First-principles data

CHf2Zr2 in P4/mmm, no. 123, 1/1 superlattice by PET-OMAD-S (machine-learned potential) -> heat of formation -0.31 eV/atom
Ba2BrCINP in Cm, no. 8, 1/1 superlattice by hybrid DFT (HSE06) -> median photon energy of the optical transitions 7.421 eV
sudovikovite (PtSe2) by MS2 (remark: doubtful: it includes the strain energy of another functional's geometry) -> heat of formation -0.36 eV/atom
Cs2S4SeTe in P1, no. 1 by hybrid DFT (HSE06) -> electron effective mass m* 0.82 m0
AsGaSiTe, freestanding sheet, 2L, θ = 180°, Te atop As by HSE06+D3 (remark: doubtful) -> IP 5.85 eV
AgLaO3 in Ama2, no. 40 by hybrid DFT (HSE06) -> absorption edge at α = 10 μm⁻¹ 2.998 eV, R at 589 nm 19.48 %, real refractive index (589 nm) 2.580, k (589 nm) 0.000, real refractive index (193 nm) 1.788, k (193 nm) 0.191
CoLa in P63/mmc, no. 194 by WC (remark: doubtful) -> net spin moment 0.27 μB/atom
BaCa2In2Zn2 in R-3m, no. 166 by DFT (r2SCAN) -> heat of formation -0.42 eV/atom
TiVB2 in Amm2, 3 + 3 superlattice by DFT (r2SCAN) -> average volume per atom 9.8 Å³/atom
CdHgS2 in P4/mmm, 3 + 3 superlattice by MS-B86bl -> near-Fermi-level density of states (DOS, window half-width ≈ 0.4 eV) 0.310 states/eV per atom
BaLaNO in R3m, no. 160 by MACE-MPA-0+D3(BJ) (machine-learned potential) -> average volume per atom 19.5 Å³/atom
AgAuPdSe in Amm2, no. 38, 1/1 superlattice by TPSS -> calculated band gap 0.00 eV
CdNY3 in P4/mmm, no. 123 by PET-OMat-S (machine-learned potential) -> bulk modulus B 66 GPa
CoMoTi2 in P4/mmm, no. 123 by DFT (LDA) -> net spin moment 0.00 μB/atom
Cr2InMn3 in P4/mmm, no. 123 by optB86b-vdW -> near-Fermi-level density of states (DOS, window half-width ≈ 0.4 eV) 1.036 states/eV per atom
ZrCu2Ag3 in Imm2 by MACE-MPA-0 (machine-learned potential) -> heat of formation -0.01 eV/atom
Co3Cu3Pt2 in R-3m, no. 166, 1/1 superlattice by DFT-PBEsol -> near-Fermi-level density of states (DOS, window half-width ≈ 0.4 eV) 1.141 states/eV per atom, spin polarisation near the Fermi level -63.50 %, largest single-site spin moment (m_max) 1.725 Bohr magnetons
ReTe4W in P-3m1, no. 164, 2/2 superlattice by r2SCAN+rVV10 -> theoretical density 9.379 g/cc, avg. NN distance rNN 2.713 Å, unit-cell edge length a 3.594 Å, cell length c 27.87 Å, average distance from W to its 6 nearest neighbors 2.735 Å, average distance from Re to its 6 nearest neighbors 2.691 Å
Co2AgAl in P4/mmm by DFT-PBEsol -> average volume per atom 12.5 Å³/atom
PdSeTe in P-3m1, no. 164, 2/2 superlattice by DFT (LDA) -> near-Fermi-level density of states (DOS, window half-width ≈ 0.4 eV) 0.441 states/eV per atom
AlBi2Sr in P4/mmm, no. 123 by HISS+SOC -> average volume per atom 29.8 Å³/atom
Ge2O8TiZr in I-4m2, no. 119, 1/1 superlattice by MS2 -> electron effective mass m* 3.70 m0
AsCa2PSn2 in P4mm, no. 99 by PET-OMAD-S (machine-learned potential) -> heat of formation -0.76 eV/atom
BaSrCaSnO in Pmmm, 3 + 3 superlattice by DFT (r2SCAN) -> heat of formation -1.65 eV/atom